Task: estimate the r²SCAN-D4//ωB97X-D3(BJ) result for gaseous BMe2(hfac) (name: (hexafluoroacetylacetonato)dimethylborane) (remark: not checked against measurements).
Answer: vertical ionization energy 9.40 eV, adiabatic ionization energy 8.74 eV, vertical electron affinity 1.76 eV, adiabatic electron affinity 2.35 eV and anion vertical detachment energy 2.70 eV

Q: What does r²SCAN+rVV10 give for the reaction Hf-O + NH3 → Hf-NH2 + H-O of one molecule with one Hf-O bond in a-Hf₂Si₂O₅N₂ (reactant state with the molecule at the site, one scissile bond of 2.02 Å picked for a low-energy TS, attacked Hf centre bearing 6 O, departing O bearing 2 Hf at 104° to the scissile bond) (remark: a learned potential made the glass; other bonds change too)?
A: The Bader charge of the attacked Hf is 2.64 e, the Bader charge of the leaving O is -1.26 e, the Bader charge of the molecule's N is -1.41 e and the Bader charge of the transferred H is 0.52 e.

Q: What does transition-state theory on r²SCAN+rVV10 give for Co_1 on Mo(211) (remark: this method missed its lab check on barriers; functionals disagree on its spin; the slab's magnetism may be an artefact)?
A: The rate per path of hopping in the easiest direction (25 °C) is 470000 s⁻¹, the rate per path of hopping in the easiest direction (100 °C) is 1e+07 s⁻¹, the rate per path of hopping in the easiest direction (250 °C) is 3.5e+08 s⁻¹ and the rate per path of hopping in the easiest direction (400 °C) is 2.5e+09 s⁻¹.

Task: estimate the RPBE//r²SCAN+rVV10 result for the etch step (*NH)2(*O)Si(OH) + HF(g) + HF(g) → (*NH)2SiF(OH) + *OH + HF(g) (HF breaking the Si-O back bond, with a second HF as the proton's relay) on amorphous Si2N2O with 1.7 NH2, 3.4 OH and 3.4 NH per nm² (at the Si that starts bonded to O at 1.62, O at 1.66, N at 1.70 and N at 1.73 Å, whose 1.66 Å bond breaks, 1.18 nm² cell) (remark: not checked against measurements; its edge-sharing tetrahedra may be unusually reactive; one patch of a glass that a learned potential made; one site of one small amorphous model; the surface is metastable, as it has a lower form).
Answer: reaction energy (from the separated reactants to the separated products) -0.44 eV, reaction energy (from the separated reactants to the adsorbed products, before desorption) -0.60 eV and desorption energy of the gaseous product 0.16 eV

Task: estimate the harmonic transition-state theory on RPBE//rev-vdW-DF2 result for the decomposition step of surface-bound cyclic C(CH₃)CH₂CH₂CH₂CH₂ to cyclic C(CH₃)CH₂CH₂CH₂CH plus adsorbed H on Hf/N-terminated HfN(100).
Answer: log10 of the forward rate constant in s⁻¹ (200 °C) 1.9, log10 of the forward rate constant in s⁻¹ (300 °C) 4.0, log10 of the forward rate constant in s⁻¹ (400 °C) 5.4 and log10 of the backward rate constant in s⁻¹ (300 °C, per site at unit coverages) 3.9

Task: estimate the binary-encounter-Bethe (BEB) theory on G0W0 levels//ωB97X-D3(BJ) result for gaseous GaCl2(OH) (name: dichloro(hydroxo)gallium) (remark: this method missed its lab check).
Answer: peak total electron-impact ionization cross section 10.8 Å²

Q: What does DFT-PBEsol give for the band of the Hf-N stretch of N bonded to two C, Hf and Ir (mixed with the skeletal bend at N bonded to two C, Hf and Ir; one mode per cell) at the reacting site after the step Hf(NMe2)4 → Hf(NMe2)3* + NMe2* on pristine Ir(111) slab (cell covering 1.0 square nanometres) (remark: the product may have lower forms)?
A: The mean length of the stretching bonds is 2.127 Å.

Q: What does DFT-r2SCAN give for As on N's site next to B on Ga's site in wurtzite GaN in P63mc (net spin 0 μB at charge +2 and 1 μB at charge +1) (remark: one charge would lose its carrier to a band; such barriers missed their lab check, and real ones can be far lower)?
A: The classical capture barrier from the configuration-coordinate curves (hole capture at charge +1) is 0.33 eV.

Task: estimate the DD-PBE0 on r²SCAN geometries result for an extra Rh atom in amorphous LaAlO3 (Fermi level at mid-gap) (remark: not checked against measurements; a learned potential made the glass).
Answer: most stable charge state 1 e

Task: estimate the r²SCAN+rVV10//rev-vdW-DF2 result for the elementary step CHCCHCCHO* + * → CHCCHCCH* + O* on Rh(100) (remark: the same calculation in rev-vdW-DF2 missed its lab check).
Answer: activation barrier from the adsorbed reactant 1.23 eV

Q: What does r²SCAN on r²SCAN+rVV10 geometries give for reacted 2,2,6,6-tetramethyl-3,5-heptanedione (enol) (split into C11H19O2 (on Hf) and H (on O)) on hydroxylated monoclinic HfO₂(-111) surface (2.3 terminal OH/nm², 2.3 bridging OH/nm²) (adsorbate coverage of 0.57 per nm²) (remark: other products may be lower)?
A: The shift of the vacuum level by the adsorbate (relative to the adsorbate-free surface) is -0.79 eV.

Q: What does r²SCAN+rVV10//rev-vdW-DF2 give for the reaction HfBr4* → HfBr3* + Br* on Si-terminated HfSi(210) (axes b < c < a) (remark: the same calculation in rev-vdW-DF2 missed its lab check)?
A: The activation barrier from the adsorbed reactant is 0.45 eV and the energy of the transition state relative to the gas-phase reactant is -2.51 eV.